Compound  Space group  Case  Theory  Remark  Result
reaction Al(N(CH3)2)* + H* → Al* + HN(CH3)2* on Al-terminated Al3Ta(110)  -  -  RPBE//rev-vdW-DF2  a lower minimum lies just before the saddle  Ea relative to separately adsorbed reactants 1.00 eV
polar orthorhombic Hf0.5Zr0.5O2 containing Si on 6.25% of cation sites and uncompensated V_O on 3.12% of O sites  -  0 GPa, one Hf15Zr15Si2O62 quasirandom supercell, spatially uniform +P to −P switching, tetragonal pathway  r2SCAN+rVV10  this method missed its lab check; the polar phase is strongly distorted; real films switch at far lower fields  intrinsic coercive field from the maximum slope of the switching path, forward 14.8 MV/cm; homogeneous-switching coercive field from the path's steepest slope, backward 5.9 MV/cm
ligand-exchange equilibrium [TeO(OH)5]⁻ + C2H5NO2 ⇌ [TeO(C2H4NO2)(OH)4]⁻ + H2O in water  -  ligand, in any protonation state: glycinate  ωB97M-V/SMD//B3LYP-D4 with no outer waters  not checked against measurements, and ωB97M-V/SMD's mean absolute error on binding constants is 8.1 log units  log Keq at 25 °C -3.2; ΔrG° at 25 °C 18.1 kJ mol⁻¹
bare W(110) slab  -  reaction [S]* + Ta(NtBu)(NMe2)3 → NMe2* + [S]Ta(NtBu)(NMe2)2 (Ta(NtBu)(NMe2)3 = (tert-butylimido)tris(dimethylamido)tantalum) at a full inhibitor layer of butanethiol (bound by BuSH → C4H9* + S* + ½ H2; 2.7 per nm²), less one molecule per cell,, at a gas pressure of 10 Pa, in a 1.48 nm² simulation cell  transition-state theory on r2SCAN+rVV10  not checked against measurements; with estimated vibrations  log10 of the net turnover frequency in s⁻¹ at 150 °C, neglecting competing reactions -30.8; log10 of the net turnover frequency in s⁻¹ at 250 °C, neglecting competing reactions -24.5; log10 of the net turnover frequency in s⁻¹ at 350 °C, neglecting competing reactions -20.3
cubic Y2O3  Ia-3, #206  vacant Y site, charge +1, spin 1, on the Y site with 6 O at a mean 2.28 Å, about C1 symmetry, nucleus: O with 3 Y at 2.15 to 2.26 Å, 3.29 Å from the atom with the most spin  PBEsol on HSE06 geometries  the state is in doubt  ¹⁷O isotropic hyperfine coupling constant -1.93 MHz; A_dip(¹⁷O) (A∥ = A_iso + 2A_dip) -5.99 MHz; ¹⁷O NQCC -1.27 MHz; atomic spin population (Voronoi partitioning) 0.084 electrons
ordered Hf0.5Zr0.5O2  Pc, #7  La atom occupying a Hf lattice site, polar orthorhombic phase, Hf and Zr in alternate (001) planes, charge +1, spin 1, about C1 symmetry, nucleus: O with 2 Hf at 2.14 to 2.20 Å, 1 Zr at 2.28 Å and 1 O at 2.31 Å, with the most spin  r2SCAN on HSE06 geometries  a lower, rearranged state exists; the defect's images may have set the spin's place  ¹⁷O NQCC -8.24 MHz; atomic spin population (Voronoi partitioning) 0.547 electrons
monoclinic (P21/c) ZrO2 with Ca on 3.12% of the cation sites, compensating vacancies on 1.56% of the O sites and uncompensated vacancies on 1.56% of the O sites  -  stress-free, one quasi-random Zr31CaO62 cell  LDA  not checked against measurements  shortest cell edge in the pseudocubic setting 5.092 Å; bpc (apc ≤ bpc ≤ cpc) 5.182 Å; longest pseudocubic axis 5.245 Å
Si(001)-(2×1):Cl surface with SB steps of the rebonded type, bare only at the reaction site  -  reaction Br* + H* → HBr(g) (recombinative desorption) at two neighbouring rebonded atoms at a step's foot (Si-Br and Ge-H), 4.73 nm² slab cell  transition-state theory on HSE06-D3(BJ)//r2SCAN+rVV10 with a CCSD(T) cluster correction  r2SCAN+rVV10 missed its lab check on barriers; the products lie above the transition state; the saddle may be that of another motion  common logarithm of the reaction rate constant over the barrier (s⁻¹) at T = 400 °C -4.3; common logarithm of the reaction rate constant over the barrier (s⁻¹) at T = 600 °C -0.1; common logarithm of the reaction rate constant over the barrier (s⁻¹) at T = 800 °C 2.6; common logarithm of the reaction rate constant over the barrier (s⁻¹) at T = 1000 °C 4.4
GaInZnO4  R3m, #160  Ti atom occupying an In lattice site, ordered host, 1×10²⁰ defects per cm³ in charge state +1, excluding free-carrier scattering  r2SCAN + T-matrix and Boltzmann transport  this method missed its lab check on dopants that give free carriers; the defect's scattering is probably a little low; the change in the bonds probably reaches beyond the atoms calculated; the real, disordered material conducts heat much less well  avg. phonon-defect relaxation rate 1/τ_def (f = 0.5 THz) 0.011 ns⁻¹; avg. phonon-defect relaxation rate 1/τ_def (f = 1 THz) 0.15 ns⁻¹; avg. phonon-defect relaxation rate 1/τ_def (f = 1.5 THz) 0.81 ns⁻¹; avg. phonon-defect relaxation rate 1/τ_def (f = 2 THz) 2.6 ns⁻¹; avg. phonon-defect relaxation rate 1/τ_def (f = 3 THz) 45 ns⁻¹; avg. phonon-defect relaxation rate 1/τ_def (f = 4 THz) 42 ns⁻¹
reaction Ir(MeCp)* + H* → Ir* + MeCpH* on Ir(211)  -  MeCpH: 1-methylcyclopentadiene  harmonic transition-state theory on optB88-vdW//rev-vdW-DF2  the same calculation in rev-vdW-DF2 missed its lab check on barriers; the saddle is only one stage's, and another may be higher; the barrier may be too low, as DFT didn't follow the whole path; DFT didn't follow the whole path  log10 of the forward rate constant in s⁻¹ at 200 °C, per site at unit coverages -5.0; log10 of the forward rate constant in s⁻¹ at 300 °C, per site at unit coverages -2.2; log10 of the forward rate constant in s⁻¹ at 400 °C, per site at unit coverages -0.2; log10 of the backward rate constant in site⁻¹ s⁻¹ at 300 °C and unit coverages 1.9
hydroxylated m-ZrO2(-111) surface (4.5 bridging OH/nm²)  -  reaction Zr(NMe2)4 → Zr(NMe2)3* + NMe2* (Zr(NMe2)4 = tetrakis(dimethylamido)zirconium) at a full inhibitor layer of (dimethylamino)trimethylsilane (bound by SiMe3(NMe2) + H* → SiC3H9* + C2H7N; 3.0 per nm²), at a gas pressure of 10 Pa, in a 1.33 nm² simulation cell  transition-state theory on ωB97M-V//r2SCAN+rVV10  not checked against measurements; a higher saddle may lie on the way; from a constrained structure, not a true saddle; with estimated vibrations  Arrhenius activation energy Ea with the adsorbed state as initial state, T = 250 °C 3.27 eV; log10[k(250 °C)/s⁻¹] for the adsorbed precursor state reacting -24.7; log10 of the probability of reaction per gas-surface collision at 250 °C -37.0
gaseous HfCl2(OEt)⁻  -  singlet, anion of: dichloro(ethoxo)hafnium  ωB97X-D3(BJ)  -  energy of zero-point vibrations 1.946 eV
an isolated pair of neutral Be and Zn atoms  -  lowest electronic state found, head-on collision, by centre-of-mass energy  scalar-relativistic ωB97M-V  not checked against measurements  minimum internuclear distance at a collision energy of 1 eV 1.976 Å; minimum internuclear distance at a collision energy of 3 eV 1.665 Å; minimum internuclear distance at a collision energy of 10 eV 1.273 Å; minimum internuclear distance at a collision energy of 30 eV 0.949 Å; minimum internuclear distance at a collision energy of 100 eV 0.682 Å; minimum internuclear distance at a collision energy of 300 eV 0.4843 Å
Heusler InNi2Sc  -  -  r2SCAN  not checked against measurements  ρ₀ × λ, isotropic constant electron mean free path 9.19 ×10⁻¹⁶ Ω m²
gaseous GaMe(NHtBu)⁻  -  singlet, anion of: (tert-butylamido)(methyl)gallium  ωB97X-D3(BJ)  -  Ga Hirshfeld charge -0.15 e; Hirshfeld partial charge on the methyl (Me) ligand -0.39 e; Hirshfeld charge on the tert-butylamido ligand -0.45 e
NH2/NH-terminated β-Si3N4(0001) (6.0 NH2 nm⁻², 6.0 NH nm⁻²)  -  band of the Si-N stretch of NH2 bonded to Hf and Si (mixed with the motion of the slab's own bonds; one mode per cell) at the reacting site after the step N-H* + Hf(NMe2)4 → N-Hf(NMe2)3* + HNMe2, lateral cell size 1.5 nm²  rev-vdW-DF2  such values missed their lab check in r2SCAN+rVV10; the product may have lower forms  harmonic vibrational frequency 766 1/cm
w-AlN:B with B at 16.7% of cation sites  -  (0001)-oriented film at -3% biaxial strain, single Al40B8N48 special quasirandom structure  r2SCAN  the same calculation in r2SCAN+rVV10 missed its lab check  high-frequency dielectric constant perpendicular to the c axis 4.25; high-frequency dielectric constant parallel to the c axis 4.60
rocksalt-structured AlN with 16.7% of its cation sites taken by Li and 16.7% by V  -  0 GPa, Al32Li8V8N48 quasirandom supercell, single configuration  r2SCAN+rVV10  -  effective coordination of N atoms 5.6; mean bond length at N sites 2.010 Å
hydroxylated α-Al2O3(0001), with 5.1 terminal OH and 5.1 bridging OH per nm²  -  -  r2SCAN+rVV10  a thin slab's edges, which may be those of its other face  EV relative to E_vac -7.48 eV; EC relative to E_vac -1.74 eV
Heusler LiAg2In  Fm-3m  -  PBEsol + Boltzmann transport with electron-phonon scattering  the same calculation in r2SCAN missed its lab check on Hall coefficients for a constant mean free path  ordinary RH (295 K, B → 0) 0.567 ×10⁻¹⁰ m³/C; μ_Hall (T = 295 K, e-ph scattering only) 8.3 cm²/Vs
Cu2O(100) with bridging OH at an areal density of 5.6/nm², standing in for copper's native oxide  -  reaction C2H5O* + H2 → EtOH + H* at a full inhibitor layer of ethanol (bound by EtOH + OH* → C2H5O* + H2O; 5.6 per nm²), lateral cell area: 1.43 nm²  optB88-vdW//r2SCAN+rVV10  r2SCAN+rVV10 missed its lab check on layers' densities and losses; the gaseous product is hardly bound there  reaction energy with the products still adsorbed, referenced to the separated reactants 0.78 eV
WF6 on amorphous SiO2 with 4.1 OH/nm²  -  molecular adsorption, coverage 0.69 nm⁻²  ωB97M-V//r2SCAN+rVV10  the same calculation in r2SCAN+rVV10 missed its lab check; one small patch, and a learned potential made the glass; the surface is metastable, as it has a lower form; at best metastable, as a reacted form is lower in r2SCAN+rVV10  adsorption energy, defined as E(adsorbate/surface) − E(surface) − E(free adsorbate) -0.55 eV
amorphous 1:1:2 indium-gallium-zinc oxide  -  O atom (bonded to 1 In, 2 Ga and 1 Zn at 1.85 to 2.31 Å), quenched, defect-free, sample ID 3  r2SCAN with semicore states  such values missed their lab check; a learned potential made the glass  ¹⁷O NMR quadrupolar coupling parameter C_Q 3.29 MHz
Ag  Fm-3m, #225  substitutional P  RPBE  the same calculation in PBEsol missed its lab check  triply degenerate eigenvalue of the elastic dipole tensor (> 0 for dilatation of the crystal) -1.4 eV
amorphous 3:1:2 indium-gallium-zinc oxide  -  O atom (bonded to 3 In and 1 Zn at 2.02 to 2.28 Å), quenched, defect-free, sample ID 6  r2SCAN  such values missed their lab check; a learned potential made the glass  ¹⁷O NMR quadrupolar coupling parameter C_Q -1.97 MHz; η (EFG) 0.66
tetragonal (P42/nmc) HfO2  -  clamped to the polar phase's (011) plane at +2% biaxial strain, in its own lowest orientation  r2SCAN+rVV10  not checked against measurements; the tetragonal cell is distorted, and is tetragonal only on average  orientationally averaged ε∞ 4.68
Mo((CH3)3CN)2(CH3NCH2)(N(CH3)2) adsorbed on Si-terminated Mo5Si3(110)  -  -  optB88-vdW//rev-vdW-DF2  the same calculation in rev-vdW-DF2 missed its lab check  formation energy relative to Mo(s), CH4(g), NH3(g) and H2(g) 8.30 eV
amorphous 1:1:4 indium-gallium-zinc oxide  -  O atom (neighbours Zn at 1.91 Å (which has 5 O), Zn at 1.96 Å (4 O), In at 2.06 Å (5 O); 2.45 Å from the defect) at interstitial H (charge 0; as H on metal; nearest metals Zn at 1.7 Å, Zn at 2.0 Å, Zn at 3.0 Å, Zn at 3.2 Å and In at 3.3 Å)  r2SCAN  a learned potential made the glass; the structure isn't a minimum in HSE06; this form is never the stable one in HSE06  s-channel spin population in the atom's projector augmented-wave sphere 0.004 electrons; p spin population ρp inside the atom's PAW sphere 0.070 electrons
HfO2 in the tetragonal P42/nmc structure with In replacing 12.5% of the cations, charge-balanced by vacancies on 3.12% of the O sites  -  0 GPa, Hf28In4O62 quasirandom supercell, single configuration  PBEsol  the same calculation in r2SCAN+rVV10 missed its lab check; the tetragonal cell is distorted, and is tetragonal only on average  energy referenced to the polar Pca21 structure 9.5 meV per formula unit
Ru(0001) with 8.9×10¹⁴ F/cm² on its terrace  -  etch step *RuF3 + *F → RuF4(g) (the Ru is an adatom, and takes F from the terrace), lateral cell area of 1.01 nm²  r2SCAN+rVV10  not checked against measurements; the path was followed in a higher electronic state  activation barrier from the start of the path 0.07 eV; backward barrier from the adsorbed product state 0.68 eV
CaF2  Fm-3m  fluorite-type structure, in tension along [100], other stresses relaxed  r2SCAN  past the first instability in r2SCAN  lowest phonon frequency at 12.5% tensile strain (small-supercell wavevectors, translational modes excluded, negative if imaginary) -2.24 THz; lowest phonon frequency at 15% tensile strain (small-supercell wavevectors, translational modes excluded, negative if imaginary) -3.25 THz; lowest phonon frequency at 17.5% tensile strain (small-supercell wavevectors, translational modes excluded, negative if imaginary) -4.09 THz; lowest phonon frequency at 27.5% tensile strain (small-supercell wavevectors, translational modes excluded, negative if imaginary) -6.41 THz; lowest phonon frequency at 42.5% tensile strain (small-supercell wavevectors, translational modes excluded, negative if imaginary) -8.31 THz
MoSi2  -  (3 2 -1) face, C11b structure, unreconstructed, vicinal to (110), second lowest-energy edge termination in PBEsol at midway chemical potentials, whose least coordinated atom is Si with 5 neighbours, with 1 more Si atom per period than the crystal and its terraces would have  r2SCAN+rVV10 on rescaled PBEsol geometries  not checked against measurements  workfunction 4.78 eV